DFT results

[r2SCAN] rock salt HfN (Fm-3m): near-Fermi-level density of states (DOS, window half-width ≈ 0.4 eV) = 0.290 states/eV per atom
[PBEsol] (001)-oriented orthorhombic CrB surface, t_film = 5.8 Å (remark: doubtful): work function φ = 4.68 eV; vs experiment: CrB (Cmcm): work function 3 eV (thermionic emission)
[PBEsol] InGa5N6 (Cm), neutral N vacancy (site 1 of 6), 36-atom cell: mean outward relaxation of the nearest neighbours around the defect = -0.084 Å, maximum host-atom displacement = 0.240 Å
[PBE] (110)-oriented cubic CdAuSb surface (F-43m), t_film = 11.8 Å: avg. NN distance rNN = 2.843 Å, slab thickness d between the centres of the outermost atoms = 9.682 Å, minimum atomic pair distance r_min = 2.777 Å
[PET-MAD-S 1.6 (machine-learned potential)] Na2Mg2SbAs (Pmma), (110) surface, 4.5 Å film: surface formation energy = 0.51 J/m2
[MACE-MPA-0+D3(BJ) (machine-learned potential)] (100)-oriented rutile TiO2 surface (P42/mnm), t_film = 4.6 Å: surface formation energy = 0.98 J/m2; vs experiment: TiO2 (rutile, P42/mnm): mean surface energy 2.2 J/m² (anhydrous surface)
[PBE] trigonal Zn5MnO6 (P3m1), Ga substituting for Zn (Ga_Zn) (site 4 of 5), Ga doping level: 20%: near-Fermi-level density of states (DOS, window half-width ≈ 0.4 eV) = 0.096 states/eV per atom, spin polarization near the Fermi level = 16.04 %, M_tot per cell = 5.005 μ_B, maximum atom-resolved spin moment = 3.938 μ_B
[HSE06] orthorhombic Al2GaB2As5 (Imm2), neutral vacancy on the As sublattice (V_As) (next to 2 B and 2 Ga), supercell of 50 atoms: M_tot per cell = 1 μ_B, maximum atom-resolved spin moment = 0.169 μ_B
[PW91] (11-20)-oriented rhombohedral C3Si surface (R3m), t_film = 5.7 Å (remark: doubtful: it includes the strain energy of another functional's geometry): surface formation energy = 1.53 J/m2
[WC] HfSe2, 2D sheet: theoretical band gap Eg = 0.39 eV
[AM05] (010)-oriented orthorhombic ZrO2 surface (Pnma), t_film = 5.1 Å: E_vac − E_CBM = 2.01 eV; vs experiment: ZrO2 (phase not stated): electron affinity 2.5 eV
[PBEsol] (0001)-oriented hexagonal Pt2Si3 surface (P63/mmc), t_film = 12.0 Å: avg. NN distance rNN = 2.428 Å, slab thickness d between the centres of the outermost atoms = 10.01 Å, minimum atomic pair distance r_min = 2.346 Å
[PBEsol] (010)-oriented monoclinic ordered Cd0.75Zn0.25S0.5Se0.5 surface (Cm), t_film = 10.3 Å: valence band maximum below the vacuum level = 5.90 eV
[SevenNet-l3i5 (machine-learned potential)] wurtzite BN, neutral H in an interstitial position (H_i), 36-atom host supercell, N-rich regime: ΔEf = 1.94 eV
[HSE06@PBE] ordered ZrSe0.5S1.5, 2D sheet: valence band maximum below the vacuum level = 6.68 eV
[MACE-MPA-0 (machine-learned potential)] diamond-cubic Ge, neutral Ge self-interstitial (Ge_i), supercell size: 32 atoms, reference: pure elements: ΔEf = 2.74 eV
[PBE] rhombohedral ordered Mg0.5Zn0.5O (R3m), neutral O self-interstitial (O_i), supercell of 28 atoms: maximum host-atom displacement = 0.739 Å
[PBEsol] trigonal Al3CuCo (P3m1), Au substituting for Cu (Au_Cu), 1 in every 6 substituted: near-Fermi-level density of states (DOS, window half-width ≈ 0.4 eV) = 0.312 states/eV per atom
[r2SCAN] tetragonal VTi2N3 (I4/mmm): near-Fermi-level density of states (DOS, window half-width ≈ 0.2 eV) = 0.521 states/eV per atom
[r2SCAN] orthorhombic CuScSTe (Pmm2), Ti substituting for Sc (Ti_Sc), 1 in every 8 substituted: M_tot per cell = 1 μ_B, maximum atom-resolved spin moment = 0.803 μ_B
[PBEsol] (100)-oriented monoclinic ordered TiGe0.5Si1.5 surface (C2), t_film = 8.4 Å: work function φ = 4.26 eV
[optB88-vdW] (11-20)-oriented rhombohedral NbSiC2 surface (R3m), t_film = 6.4 Å (remark: doubtful: the gap is so narrow that the bands may be crossed or inverted): theoretical Eg^dir = 0.262 eV
[PBE] (010)-oriented monoclinic SnGa3 surface (Cm), t_film = 10.5 Å: work function φ = 4.00 eV
[HSE06+D3(BJ)-ATM] rhombohedral ordered InGaSb0.5As0.5Bi (R3m): theoretical band gap Eg = 0.00 eV
[HSE06@PBE] triclinic PbC2O4 (P-1), 2D sheet, 1 layer thick: theoretical Eg^dir = 4.598 eV
[SevenNet-l3i5 (machine-learned potential)] rhombohedral ordered ScAl0.75Ga0.25O3 (R3): enthalpy of formation = -3.05 eV per atom
[PBE] (11-20)-oriented hexagonal WSiC2 surface (P63mc), t_film = 4.7 Å: near-Fermi-level density of states (DOS, window half-width ≈ 0.2 eV) = 0.329 states/eV per atom
[PBEsol] hexagonal TaGe2 (P6222): near-Fermi-level density of states (DOS, window half-width ≈ 0.4 eV) = 0.321 states/eV per atom
[PBEsol] CuTlSn2P4 (C2): volume = 23.5 Å³/atom
[r2SCAN] (001)-oriented tetragonal NbTiN2 surface (I41/amd), t_film = 4.3 Å: avg. NN distance rNN = 2.134 Å, slab thickness d between the centres of the outermost atoms = 2.416 Å, minimum atomic pair distance r_min = 2.119 Å
[PBE] InBP2, (11-20) surface slab, thickness: approx. 7 Å, indexing: ordered cell, substitution: As for outermost P: E_vac − E_CBM = 4.26 eV
[PBEsol+D3(BJ)] rhombohedral ordered In0.5Ga0.5P0.5Sb0.5 (R3m): near-Fermi-level density of states (DOS, window half-width ≈ 0.4 eV) = 0.155 states/eV per atom